{"formula": "anatase TiO2 (I41/amd) with Ta on 6.25% of the Ti sites (1.8×10²¹ cm⁻³)", "case": "periodic array of neutral dopants, at the undoped r2SCAN lattice, no spin-orbit coupling", "xc": "LAK on r2SCAN geometries", "remark": "the same calculation in HSE06 missed its lab check", "calculated band-gap change ΔEg for jellium electron doping of the pure host to the same carrier concentration [eV]": 0.086, "electron optical mass in the jellium-doped pure host at equal carrier density [m_e]": 1.14, "unscreened plasma frequency of the undoped host with the same number of electrons in a jellium background [eV]": 1.49}
{"formula": "Cu-doped ZnTe (F-43m, 6.25% of Zn sites substituted, 1.1×10²¹ cm⁻³)", "case": "periodic doping, neutral charge state, lattice vectors held at pristine r2SCAN+rVV10 values, SOC off", "xc": "TASK on r2SCAN geometries", "remark": "the same calculation in HSE06 missed its lab check", "calculated carrier-induced bandgap shift at matched hole density (undoped host, uniform neutralising background) [eV]": 0.024, "blue shift of the absorption edge of the undoped host at the same hole concentration in jellium [eV]": 0.474, "hole optical effective mass (undoped host, same hole concentration, jellium background) [m_e]": 0.542, "unscreened ħω_p (undoped host, same hole concentration in jellium) [eV]": 1.68}
{"formula": "Cl-doped ZnTe (F-43m, 6.25% of Te sites substituted, 1.1×10²¹ cm⁻³)", "case": "periodic doping, neutral charge state, lattice vectors held at pristine r2SCAN+rVV10 values, SOC off", "xc": "LAK on r2SCAN geometries", "remark": "the same calculation in HSE06 missed its lab check", "calculated band-gap change ΔEg for jellium electron doping of the pure host to the same carrier concentration [eV]": -0.010}
{"formula": "B-site-doped BAs (F-43m) with 5.7×10²⁰ Be atoms per cm³ (1.56% of that sublattice)", "case": "periodic dopants in the neutral charge state, lattice vectors of the r2SCAN-relaxed undoped host, spin-orbit effects omitted", "xc": "r²SCAN", "remark": "the same calculation in HSE06 missed its lab check", "calculated carrier-induced bandgap shift at matched hole density (undoped host, uniform neutralising background) [eV]": 0.009, "hole optical effective mass (undoped host, same hole concentration, jellium background) [m_e]": 0.327, "unscreened ħω_p (undoped host, same hole concentration in jellium) [eV]": 1.55}
{"formula": "Ia-3 phase of In2O3 with iodine incorporated at 2.08% of its oxygen sites (9.5×10²⁰ dopants per cm³)", "case": "periodic dopants in the neutral charge state, lattice vectors of the r2SCAN-relaxed undoped host, spin-orbit effects omitted", "xc": "HSE06 on r2SCAN geometries", "remark": "this method missed its lab check", "calculated band-gap change ΔEg for jellium electron doping of the pure host to the same carrier concentration [eV]": -0.108, "increase in the absorption threshold energy on adding the same number of electrons to the undoped host in jellium [eV]": 1.134, "electron optical mass in the jellium-doped pure host at equal carrier density [m_e]": 0.368, "unscreened plasma frequency of the undoped host with the same number of electrons in a jellium background [eV]": 1.89}
{"formula": "2H-MoSe2 (P63/mmc) with Sb on 2.08% of the Se sites (6.7×10²⁰ cm⁻³)", "case": "bulk layered crystal, periodic array of neutral dopants, at the undoped r2SCAN+rVV10 lattice, no spin-orbit coupling", "xc": "LAK on r2SCAN+rVV10 geometries", "remark": "the same calculation in HSE06 missed its lab check", "calculated carrier-induced bandgap shift at matched hole density (undoped host, uniform neutralising background) [eV]": 0.002}
{"formula": "Te-doped GaP (F-43m, 6.25% of P sites substituted, 1.5×10²¹ cm⁻³)", "case": "periodic dopants in the neutral charge state, lattice vectors of the r2SCAN-relaxed undoped host, spin-orbit effects omitted", "xc": "r²SCAN", "remark": "the same calculation in HSE06 missed its lab check", "calculated band-gap change ΔEg for jellium electron doping of the pure host to the same carrier concentration [eV]": -0.019}
{"formula": "B-site-doped BP (F-43m) with 6.7×10²⁰ Be atoms per cm³ (1.56% of that sublattice)", "case": "periodic dopants in the neutral charge state, lattice vectors of the r2SCAN-relaxed undoped host, spin-orbit effects omitted", "xc": "r²SCAN", "remark": "the same calculation in HSE06 missed its lab check", "calculated carrier-induced bandgap shift at matched hole density (undoped host, uniform neutralising background) [eV]": 0.010, "hole optical effective mass (undoped host, same hole concentration, jellium background) [m_e]": 0.395, "unscreened ħω_p (undoped host, same hole concentration in jellium) [eV]": 1.53}